Calculated properties

Task: estimate the HSE06@PBE result for rock-salt MgS in Fm-3m (+1.5% biaxial strain in the (111) plane).
Answer: calculated energy gap 3.7 eV

Q: What does GGA-PBEsol give for LaSbSc2O6 in R32 (12 GPa)?
A: The CBM effective mass is 0.39 mₑ.